[LAK on r2SCAN geometries] amorphous ternary oxide containing indium and gallium in a mole ratio of 1 to 5, Ga atom (bonded to 5 O; to 4 O without the defect; 3.56 Å from the defect) at interstitial H (charge -1; as H on metal; nearest metals Ga at 1.5 Å, In at 2.2 Å, Ga at 2.7 Å, Ga at 3.1 Å and Ga at 3.2 Å) (remark: such values missed their lab check; a learned potential made the glass; usually not the lowest form at this charge): ⁷¹Ga quadrupole coupling C_Q (eQV_zz/h) = 11.4 MHz
[LAK on r2SCAN geometries] amorphous Ga-Zn oxide (Ga:Zn = 1:1), Ga atom (bonded to 4 O; to 5 O without the defect; 2.75 Å from the defect) at interstitial H (charge -1; as a hydroxyl; nearest metals Ga at 2.5 Å, Zn at 2.6 Å, Zn at 2.7 Å, Ga at 2.7 Å and Ga at 3.6 Å) (remark: such values missed their lab check; a learned potential made the glass; metals trap two of the electrons; includes a lasting rearrangement of the glass): ⁷¹Ga quadrupole coupling C_Q (eQV_zz/h) = -4.5 MHz
[HSE06 on r2SCAN geometries] amorphous indium gallium zinc oxide with an atomic ratio of In:Ga:Zn = 1:3:2, Ga atom (bonded to 4 O; 3.62 Å from the defect) at an O vacancy holding one H (charge +1; as H on metal; the missing O was bonded to 2 Ga and 2 Zn; nearest metals Zn at 1.7 Å, Ga at 1.9 Å, Ga at 2.3 Å, Zn at 2.4 Å and Ga at 3.4 Å) (remark: such values missed their lab check; a learned potential made the glass): ⁷¹Ga quadrupole coupling C_Q (eQV_zz/h) = 8.1 MHz
[HSE06 on r2SCAN geometries] Ga2O3 with an amorphous structure, Ga atom (bonded to 4 O; 3.86 Å from the defect) at an O vacancy holding one H (charge +1; as H on metal; the missing O was bonded to 3 Ga; nearest metals Ga at 1.9 Å, Ga at 2.2 Å, Ga at 2.2 Å, Ga at 3.2 Å and Ga at 3.4 Å) (remark: such values missed their lab check; a learned potential made the glass): ⁷¹Ga quadrupole coupling C_Q (eQV_zz/h) = -32.6 MHz
[HSE06 on r2SCAN geometries] amorphous ternary oxide containing gallium and zinc in a mole ratio of 5 to 1, Ga atom (bonded to 5 O; 3.98 Å from the defect) at interstitial H (charge +1; as a hydroxyl; nearest metals Ga at 2.4 Å, Zn at 2.5 Å, Ga at 3.0 Å, Ga at 3.1 Å and Ga at 3.2 Å) (remark: such values missed their lab check; a learned potential made the glass): ⁷¹Ga quadrupole coupling C_Q (eQV_zz/h) = 12.2 MHz
[LAK on r2SCAN geometries] amorphous In-Ga-Zn oxide (In:Ga:Zn = 3:1:2), Ga atom (bonded to 4 O; 3.94 Å from the defect) at interstitial H (charge -1; as a hydroxyl; nearest metals Ga at 2.4 Å, Ga at 2.5 Å, In at 2.6 Å, In at 2.7 Å and Zn at 3.2 Å) (remark: such values missed their lab check; a learned potential made the glass; it may ionize in a larger cell; metals trap two of the electrons, and in HSE06 such forms are almost never as stable as charge +1): ⁷¹Ga quadrupole coupling C_Q (eQV_zz/h) = -15.8 MHz
[r²SCAN] amorphous In-Ga oxide (In:Ga = 1:2), Ga atom (bonded to 4 O; 3.34 Å from the defect) at an O vacancy holding one H (charge -1; as H on metal; the missing O was bonded to 1 In and 3 Ga; nearest metals Ga at 1.4 Å, Ga at 2.0 Å, Ga at 2.3 Å, In at 3.1 Å and Ga at 3.3 Å) (remark: such values missed their lab check; a learned potential made the glass; metals trap two of the electrons, and in HSE06 such forms are almost never as stable as charge +1): ⁷¹Ga quadrupole coupling C_Q (eQV_zz/h) = 21.1 MHz, η_Q = 0.73
[HSE06 on r2SCAN geometries] amorphous ternary oxide containing gallium and zinc in a mole ratio of 1 to 2, Ga atom (with a share of the trapped electrons; neighbours O at 1.91 and 1.93 Å; nearest metal Zn at 2.57 Å; 2.3 Å from the defect) at an O vacancy holding one H (charge -1; as H on metal; the missing O was bonded to 1 Ga and 3 Zn; nearest metals Zn at 1.8 Å, Zn at 1.9 Å, Ga at 2.3 Å, Zn at 2.4 Å and Zn at 3.3 Å) (remark: such values missed their lab check; a learned potential made the glass; metals trap two of the electrons, and in HSE06 such forms are almost never as stable as charge +1; includes a lasting rearrangement of the glass): ⁷¹Ga quadrupole coupling C_Q (eQV_zz/h) = 48.8 MHz, η_Q = 0.84
[r2SCAN with semicore states] amorphous In-Ga oxide (In:Ga = 3:1), Ga atom (bonded to 4 O at 1.81 to 1.85 Å), defect-free, quenched sample 5 (remark: such values missed their lab check; a learned potential made the glass; the sign means little, as η is near 1): ⁷¹Ga quadrupole coupling C_Q (eQV_zz/h) = -13.8 MHz
[LAK on r2SCAN geometries] amorphous indium gallium zinc oxide with an atomic ratio of In:Ga:Zn = 2:1:2, Ga atom (bonded to 4 O; 3.58 Å from the defect) at an O vacancy holding one H (charge +1; as H on metal; the missing O was bonded to 2 In and 1 Zn; nearest metals In at 2.0 Å, Zn at 2.1 Å, In at 2.1 Å, Zn at 2.9 Å and Ga at 3.6 Å) (remark: such values missed their lab check; a learned potential made the glass): ⁷¹Ga quadrupole coupling C_Q (eQV_zz/h) = 21.5 MHz
[LAK on r2SCAN geometries] amorphous ternary oxide containing indium and gallium in a mole ratio of 2 to 1, Ga atom (bonded to 5 O; 2.01 Å from the defect) at an O vacancy (charge +2; the missing O was bonded to 2 In and 1 Ga; nearest metals Ga at 2.0 Å, In at 2.3 Å, In at 2.5 Å, Ga at 2.7 Å and In at 3.0 Å) (remark: such values missed their lab check; a learned potential made the glass): ⁷¹Ga quadrupole coupling C_Q (eQV_zz/h) = 17.1 MHz
[r²SCAN] amorphous indium gallium zinc oxide with an atomic ratio of In:Ga:Zn = 1:4:1, Ga atom (bonded to 4 O; 3.72 Å from the defect) at an O vacancy (charge 0; the missing O was bonded to 1 In, 2 Ga and 1 Zn; nearest metals Ga at 1.5 Å, Zn at 1.8 Å, In at 2.3 Å, Ga at 2.8 Å and Zn at 3.1 Å) (remark: such values missed their lab check; a learned potential made the glass): ⁷¹Ga quadrupole coupling C_Q (eQV_zz/h) = 5.1 MHz, η_Q = 0.73
[r2SCAN with semicore states] amorphous indium gallium zinc oxide with an atomic ratio of In:Ga:Zn = 2:1:3, Ga atom (bonded to 5 O at 1.90 to 2.14 Å), quenched sample no. 7, free of defects (remark: such values missed their lab check; a learned potential made the glass): ⁷¹Ga quadrupole coupling C_Q (eQV_zz/h) = 22.1 MHz
[r2SCAN with semicore states] amorphous indium gallium zinc oxide with an atomic ratio of In:Ga:Zn = 3:2:1, Ga atom (bonded to 4 O at 1.82 to 1.90 Å), quenched sample no. 3, free of defects (remark: such values missed their lab check; a learned potential made the glass): ⁷¹Ga quadrupole coupling C_Q (eQV_zz/h) = -21.8 MHz
[LAK on r2SCAN geometries] amorphous indium gallium zinc oxide with an atomic ratio of In:Ga:Zn = 1:3:6, Ga atom (bonded to 4 O; 3.90 Å from the defect) at an O vacancy (charge 0; the missing O was bonded to 1 Ga and 3 Zn; nearest metals Zn at 1.5 Å, Ga at 2.2 Å, Zn at 2.4 Å, Zn at 2.6 Å and Ga at 3.1 Å) (remark: such values missed their lab check; a learned potential made the glass; it may ionize in a larger cell): ⁷¹Ga quadrupole coupling C_Q (eQV_zz/h) = 11.6 MHz
[r²SCAN] amorphous InGaZnO4 (cooled at 3 K/ps), Ga atom (bonded to 4 O; 3.70 Å from the defect) at an O vacancy (charge +2; the missing O was bonded to 1 In, 1 Ga and 1 Zn; nearest metals In at 2.1 Å, Ga at 2.4 Å, Zn at 2.7 Å, Ga at 3.6 Å and Ga at 3.7 Å) (remark: such values missed their lab check; a learned potential made the glass; includes a lasting rearrangement of the glass): ⁷¹Ga quadrupole coupling C_Q (eQV_zz/h) = 12.5 MHz, η_Q = 0.74
[r²SCAN] amorphous ternary oxide containing gallium and zinc in a mole ratio of 2 to 1, Ga atom (bonded to 4 O; 3.79 Å from the defect) at an O vacancy (charge 0; the missing O was bonded to 2 Ga and 1 Zn; nearest metals Ga at 1.7 Å, Zn at 1.7 Å, Ga at 2.4 Å, Ga at 3.2 Å and Ga at 3.5 Å) (remark: such values missed their lab check; a learned potential made the glass): ⁷¹Ga quadrupole coupling C_Q (eQV_zz/h) = -11.0 MHz, η_Q = 0.19
[r2SCAN with semicore states] amorphous indium gallium zinc oxide with an atomic ratio of In:Ga:Zn = 2:3:1, Ga atom (bonded to 4 O at 1.83 to 1.89 Å) (the higher in coupling of 2 such), quenched sample no. 7, free of defects (remark: such values missed their lab check; a learned potential made the glass): ⁷¹Ga quadrupole coupling C_Q (eQV_zz/h) = 22.4 MHz
[LAK on r2SCAN geometries] amorphous indium gallium zinc oxide with an atomic ratio of In:Ga:Zn = 3:1:1, Ga atom (bonded to 4 O at 1.79 to 1.87 Å), quenched sample no. 8, free of defects (remark: such values missed their lab check; a learned potential made the glass): ⁷¹Ga quadrupole coupling C_Q (eQV_zz/h) = 12.7 MHz
[HSE06 on r2SCAN geometries] amorphous ternary oxide containing gallium and zinc in a mole ratio of 1 to 5, Ga atom (with a share of the trapped electrons; neighbours O at 1.88, 1.89 and 1.97 Å; nearest metal Zn at 2.38 Å; 4.63 Å from the defect) at an O vacancy holding one H (charge -1; as H on metal; the missing O was bonded to 1 Ga and 3 Zn; nearest metals Ga at 1.7 Å, Zn at 1.8 Å, Zn at 2.3 Å, Zn at 2.6 Å and Zn at 3.1 Å) (remark: such values missed their lab check; a learned potential made the glass; it may ionize in a larger cell; metals trap two of the electrons, and in HSE06 such forms are almost never as stable as charge +1): ⁷¹Ga quadrupole coupling C_Q (eQV_zz/h) = -26.4 MHz, η_Q = 0.85
[r2SCAN with semicore states] amorphous indium gallium zinc oxide with an atomic ratio of In:Ga:Zn = 1:2:1, Ga atom (bonded to 4 O at 1.82 to 1.88 Å) (the lower in coupling of 2 such), quenched sample no. 8, free of defects (remark: such values missed their lab check; a learned potential made the glass): ⁷¹Ga quadrupole coupling C_Q (eQV_zz/h) = 14.1 MHz
[r²SCAN] amorphous ternary oxide containing indium and gallium in a mole ratio of 1 to 1, Ga atom (bonded to 4 O; 3.91 Å from the defect) at interstitial H (charge -1; as a hydroxyl; nearest metals Ga at 2.4 Å, In at 2.5 Å, In at 2.6 Å, Ga at 2.6 Å and Ga at 2.8 Å) (remark: such values missed their lab check; a learned potential made the glass; it may ionize in a larger cell; metals trap two of the electrons, and in HSE06 such forms are almost never as stable as charge +1; includes a lasting rearrangement of the glass): ⁷¹Ga quadrupole coupling C_Q (eQV_zz/h) = -10.3 MHz, η_Q = 0.82